Calculated properties

Formula & Space group & System & Functional & Remark & Spectral reflectance at 589 nm [%] & Refractive index n (λ = 589 nm) & 589 nm extinction coefficient & Refractive index n (λ = 193 nm) & 193 nm extinction coefficient \\
\hline
Hf2RhCu3 & P4mm & - & DFT (PBEsol) & - & 45.30 & 3.624 & 2.263 & 1.371 & 2.334 \\
orthorhombic Fe$_5$Al$_3$ & Cmmm & +1.5% uniaxial strain along [001] & BEEF-vdW & doubtful & 58.69 & 2.765 & 3.550 & 1.914 & 1.885 \\
Hg5Sn2S7 & C2/m & at 2 GPa & r2SCAN meta-GGA & - & 29.08 & 2.375 & 1.416 & 1.182 & 1.632 \\
AgNiS2 & P63/mmc & - & DFT (PBEsol) & - & 50.17 & 2.764 & 2.832 & 1.510 & 0.968 \\